dissociative step O2* → 2 O* on the Ru(0001) slab precovered to 1.3 hfac nm⁻², 1.59 nm² cell, hfac: hexafluoroacetylacetonate; optB88-vdW//rev-vdW-DF2 (remark: the same calculation in rev-vdW-DF2 missed its lab check on clean surfaces' barriers; no saddle was found on the path); energy of the proposed path's top above the separately adsorbed products: 4.02 eV